DFT results

According to PBEsol ΔSCF on r2SCAN+rVV10 geometries, a surface Mo atom (bonded to 2 O and 10 Mo, and to O of the adsorbate; 1.1 Å below the adsorbate-free surface's top heavy atom) beside intact adsorbed OH on O-covered Mo(110) (0.50 ML, threefold sites, 2×1) (θ = 0.89 nm⁻²) has a binding energy of the Mo 3d5/2 photoemission line (zero at the Fermi level, calibrated using one measured line) of 228.37 eV and a Mo 3d5/2 binding energy shift relative to the substrate peak of 0.48 eV.
At the HSE06 on r2SCAN+rVV10 geometries level, rutile TiO2 with 1 Ti replaced by Al and 1 interstitial hydrogen in a supercell of 16 formula units (lowest-energy configuration found, zero stress, space group P1) (remark: not checked against measurements; the rutile cell can't hold a distortion that may lower it) shows a theoretical energy gap of 3.48 eV.